First-principles data

Na4MoN2O2 (P-1, no. 2), neutral vacancy on the O sublattice (4-fold site), 36-atom simulation cell, with respect to the elemental phases | r²SCAN | formation energy E_f 5.07 eV